PET-MAD-S 1.6 (machine-learned potential) predicts that bcc Bi (remark: doubtful) has an energy relative to the Pmma phase of 164.4 meV atom⁻¹.
PBE+SOC gives SiSn (space group P63mc) (remark: doubtful: it includes the strain energy of another functional's geometry) an energy relative to the Pmma phase of -264.5 meV atom⁻¹.
DFT (LDA) predicts that SrCa (space group Pm-3m) (remark: doubtful: it includes the strain energy of another functional's geometry) has an energy relative to the Pmma phase of 1.06 meV atom⁻¹.
DFT-PBE gives AgNb (space group R-3m) (remark: doubtful: it includes the strain energy of another functional's geometry) an energy relative to the Pmma phase of 7.71 meV atom⁻¹.
DFT-PBEsol gives HfLaNO<sub>2</sub> (space group Imma) an energy relative to the Pmma phase of -76.59 meV atom⁻¹.
r2SCAN+D3(BJ) gives B1 SiC (remark: doubtful: it includes the strain energy of another functional's geometry) an energy relative to the Pmma phase of -109.7 meV atom⁻¹.
vdW-DF-C09 predicts that Zr<sub>2</sub>LaKO<sub>6</sub> (space group Fm-3m) (remark: doubtful: it includes the strain energy of another functional's geometry) has an energy relative to the Pmma phase of 131.2 meV atom⁻¹.
PET-OMAD-S (machine-learned potential) predicts that SiGe (space group P63/mmc) has an energy relative to the Pmma phase of 263.9 meV atom⁻¹.